Computed values

| Formula | System | Functional | Remark | A_iso(¹¹⁵In) [MHz] | Principal value of A(¹¹⁵In) with the smallest magnitude [MHz] | Middle eigenvalue of the In-115 hyperfine matrix (ordered by magnitude) [MHz] | Largest-magnitude principal value of the ¹¹⁵In hyperfine tensor [MHz] |
|---|---|---|---|---|---|---|---|
| amorphous InGaZnO4 | In atom (neighbours O at 2.08, 2.11, 2.20, 2.24, 2.25 and 2.41 Å; nearest metal Zn at 2.99 Å; 4.59 Å from the defect) at an O vacancy (charge +1; the missing O was bonded to 2 Ga and 1 Zn; nearest metals Ga at 1.7 Å, Zn at 1.9 Å, In at 2.8 Å, Ga at 2.8 Å and In at 3.4 Å) | r2SCAN | not checked against measurements; a learned potential made the glass; this method's Ga and In couplings were 30 to 70% too small in two measured radicals; the isotropic part lacks core polarization; this form is never the stable one in HSE06 | 120 | 117 | 117 | 124 |